With DFT (PBEsol), we obtain for ordered HgSe0.25Te0.75 (#121) (remark: without LO-TO splitting) an ω_max(Γ) of 157 cm^-1.
Calculations on ordered In0.75Ga0.25Sb (#121) with hybrid DFT (HSE06) (remark: doubtful: it includes the strain energy of another functional's geometry) yield a heat of formation of -0.23 eV atom⁻¹.